First-principles data

At the r²SCAN level, an O vacancy near the interface of SiO2 on Si3N4 (0.2 Å into the amorphous Si3N4 from interface 1) (remark: one site in one model; one charge is only metastable; the defect moves or rebonds away from this site; the same calculation in HSE06 missed its lab check) shows a (+1/0) charge transition level above the a-Si3N4 VBM of -1.31 eV.